Calculated properties

Crystal & Symmetry & Method & Remark & Result \\
\hline
tetragonal RhIr$_2$Fe & I$\bar{4}$m2, tetragonal & r²SCAN & doubtful & orbital moment of the most magnetic element 0.078 μB \\
tetragonal Ir$_2$Ru$_4$Nb$_3$Hf$_3$ & P4/mmm, tetragonal & r2SCAN-L & - & density of states within about 0.4 eV of the Fermi level 0.969 states/eV per atom \\
monoclinic TaZrHfTiSe$_8$ & Cm, monoclinic & r2SCAN+D3(BJ) & - & shortest distance from Hf to its first shell of neighbours 2.608 Å; longest distance from Hf to its first shell of neighbours 2.690 Å \\
orthorhombic Nb$_2$ScLuSi$_2$ & Ima2, orthorhombic & r²SCAN & - & formation energy -0.69 eV per atom \\